First-principles data

compound & space group & functional & remark & highest phonon wavenumber at q = 0 (without LO–TO splitting) [cm^-1] \\
\hline
Sc4Ru3Fe & I4/mmm & MACE-MPA-0 (machine-learned potential) & without LO-TO splitting & 255 \\
TiCu3Al2 & P63/mmc & EAM (force field) & doubtful: it relaxed to a cell whose proportions differ from the given one's by over 8%; without LO-TO splitting & 276 \\
CaMg2Rh & Pnma & PBEsol & without LO-TO splitting & 301 \\
SrPt2Si & P6222 & PET-OMAD-S (machine-learned potential) & without LO-TO splitting & 467 \\
RuPdP & F-43m & MACE-MPA-0 (machine-learned potential) & without LO-TO splitting & 287 \\
HfSn2S3Se3 & R3 & rVV10 & without LO-TO splitting & 301 \\
ZrCu2Si2 & I4/mmm & SevenNet-0 (machine-learned potential) & without LO-TO splitting & 523 \\
Ru2AuAl3 & P4/mmm & SevenNet-0 (machine-learned potential) & without LO-TO splitting & 349 \\
Mg2LaZn2 & I4/mmm & PET-OMat-S (machine-learned potential) & without LO-TO splitting & 263 \\
Pd4CuAl3 & P4/mmm & PET-OMAD-S (machine-learned potential) & without LO-TO splitting & 322 \\
Zr6B2CS3 & C2/m & PET-OMat-S (machine-learned potential) & without LO-TO splitting & 556 \\
Fr2Tl3I5 & C2/m & PBEsol & without LO-TO splitting & 75 \\
ordered InP0.25Sb0.75 & R3m & PBEsol & without LO-TO splitting & 291 \\
NbIrCo & P63/mmc & PBEsol & without LO-TO splitting & 256 \\
AgZnGaSe3 & Cm & SevenNet-0 (machine-learned potential) & without LO-TO splitting & 232 \\
ScInCrF6 & C2 & SevenNet-l3i5 (machine-learned potential) & without LO-TO splitting & 460 \\
Pt3Pd2Cu & P-3m1 & MACE-MPA-0 (machine-learned potential) & without LO-TO splitting & 220 \\
TaOsSb & F-43m & PBEsol & without LO-TO splitting & 201 \\
BaCaHgBi2 & Cmc21 & r2SCAN & without LO-TO splitting & 200 \\
CaPb2O2Cl2 & C2/m & rVV10 & without LO-TO splitting & 432 \\
CaAuGa & C2/m & PBEsol & without LO-TO splitting & 210 \\
Sc6Zr2Ag & P-62m & PET-OMat-S (machine-learned potential) & without LO-TO splitting & 206 \\
Li2BrI & Cm & PET-OMat-S+D3(BJ) (machine-learned potential) & without LO-TO splitting & 365 \\
Y6AsN2S2 & C2/m & PBEsol & without LO-TO splitting & 367 \\